First-principles data

| Crystal | Symmetry | System | Method | Mean atomic volume [Å3/atom] |
|---|---|---|---|---|
| SnMgK$_2$F$_6$ | C2/m | - | DFT (PBE) | 16 |
| LiNaO$_8$Cl$_2$ | Amm2 | -2.4% isotropic strain within the (100) plane | DFT (PBE) | 13 |
| TiSiN$_2$O | Cm | - | DFT (PBE) | 13 |
| GaSc$_2$N$_3$ | Immm | at 20 GPa | DFT (PBE) | 10 |